C11H12Cl2N2S2 (Fdd2) / r²SCAN+rVV10 / energy separation between the two highest valence bands 0.00 eV